At the r2SCAN+rVV10 level, a single manganese adatom on tungsten (110) subjected to 3% in-plane biaxial compression (remark: not checked against measurements) shows a lowest-barrier direction's hop activation energy of 0.335 eV.
At the RPBE level, a single Pt adatom on 1.5% biaxially tensile-strained Ni(111) (remark: not checked against measurements; the adatom is metastable, as it's lower once it enters or rearranges the surface) shows a lowest-barrier direction's hop activation energy of 0.083 eV.
According to PBEsol, a single W adatom on Ru(0001) with Mo in a quarter of its top layer (remark: not checked against measurements; the added element's arrangement is assumed) has a lowest-barrier direction's hop activation energy of 1.115 eV.
According to PBEsol, a lone W adatom on the Mn-alloyed Cu(111) surface, with Mn in 25% of top-layer sites (remark: not checked against measurements; a lower route may have been missed; functionals disagree on its spin; the added element's arrangement is assumed) has a lowest-barrier direction's hop activation energy of 1.292 eV.
According to RPBE, a single Ir adatom on Au(111) under 3% of biaxial compression (remark: not checked against measurements; functionals disagree on its spin) has a lowest-barrier direction's hop activation energy of 0.193 eV and an energy barrier for the exchange mechanism with a surface atom of 0.428 eV.
According to RPBE, a single H adatom on Mo(100) (remark: the same calculation in r2SCAN+rVV10 missed its lab check on barriers; the search for paths was incomplete; a saddle lies slightly off the traced path) has a lowest-barrier direction's hop activation energy of 0.132 eV.
At the RPBE level, an individual Zn atom on the (100) surface of Ir (remark: the same calculation in r2SCAN+rVV10 missed its lab check on barriers) shows a lowest-barrier direction's hop activation energy of 0.585 eV.
At the PBEsol level, an isolated Mo adatom on monolayer WS2 under 3% biaxial tensile strain (remark: the same calculation in r2SCAN+rVV10 missed its lab check on barriers; the search for paths was incomplete; the adatom is metastable, as it's lower once it enters or rearranges the surface; it may sink or react before it hops; a saddle lies slightly off the traced path; assumes that the spin changes freely along the path) shows a lowest-barrier direction's hop activation energy of 1.446 eV.
At the PBEsol level, a single Bi adatom on Si(100)-(2×1), with one Cl on each dimer atom (remark: the same calculation in r2SCAN+rVV10 missed its lab check on barriers; the adatom is metastable, as it's lower once it enters or rearranges the surface) shows a lowest-barrier direction's hop activation energy of 0.025 eV and an adatom migration barrier for hopping in the second most favourable direction of 0.045 eV.
According to r2SCAN+rVV10, an individual Zn atom on the (100) surface of Al (remark: this method missed its lab check on barriers) has a lowest-barrier direction's hop activation energy of 0.776 eV and an energy barrier for the exchange mechanism with a surface atom of 0.416 eV.
At the PBEsol level, a lone Cu ad-atom on V(110) (remark: the same calculation in r2SCAN+rVV10 missed its lab check on barriers) shows a lowest-barrier direction's hop activation energy of 0.212 eV.
At the RPBE level, a single Pd adatom on bare CoSi2(111), ending in a Si-Co-Si trilayer (remark: the same calculation in r2SCAN+rVV10 missed its lab check on barriers) shows a lowest-barrier direction's hop activation energy of 0.897 eV.